First-principles data

O vacancy with added 2 H near the interface of SiO2 on Si(001) (model 3), distance from interface 1 into the amorphous SiO₂: 5.6 Å; HSE06 (remark: one site in one model; a metastable level; the passivant doesn't stay bonded at the defect; includes a wider rearrangement of the stack; its rebonding leaves an atom further out short of a bond; the defect moves or rebonds away from this site; this method missed its lab check); transition level above valence band of Si (+4/+3) 0.57 eV
P on Si's site with added H near the interface of HfSiO4 on Si(001), 3.2 Å into the Si from interface 1, the upper (001) face of Si against HfSiO4; TASK (remark: one site in one model; a metastable level in HSE06; its depth differs with its charge; the same calculation in HSE06 missed its lab check); transition level above valence band of Si (+2/+1) 1.00 eV
interstitial Si near the interface of Si4O5N2 on Si(001), 1.6 Å into the Si from interface 1, bonded to 1 N + 1 O + 1 Si at charge +2, bonded to 2 Si at charge -1; HSE06 (remark: one site in one model; a metastable level; the defect moves or rebonds away from this site; its depth differs with its charge; this method missed its lab check); transition level above valence band of Si (+2/+1) 0.58 eV; transition level below conduction band of Si (+2/+1) 0.55 eV; transition level above valence band of amorphous Si4O5N2 (+2/+1) 3.07 eV; transition level below conduction band of amorphous Si4O5N2 (+2/+1) 2.93 eV
B on Si's site with added H near the interface of Si3N4 on Si(001), 0.7 Å into the Si from interface 1; r²SCAN (remark: one site in one model; one charge is only metastable; includes a wider rearrangement of the stack; the same calculation in HSE06 missed its lab check); transition level above valence band of Si (+1/0) -0.64 eV; transition level above valence band of Si (0/-1) 1.26 eV; transition level above valence band of Si (0/-2) 1.10 eV; transition level above valence band of Si (-1/-2) 0.93 eV
O vacancy with 2 N in place of 2 O beside it near the interface of HfO2 on Si(001), in amorphous HfO₂, 0.3 Å from interface 1, where the upper (001) face of Si meets HfO₂; r²SCAN (remark: one site in one model; one charge is only metastable; the defect moves or rebonds away from this site; includes a wider rearrangement of the stack; its rebonding leaves an atom further out short of a bond; the same calculation in HSE06 missed its lab check); transition level above valence band of Si (0/-1) 2.65 eV; transition level above valence band of Si (0/-2) 1.67 eV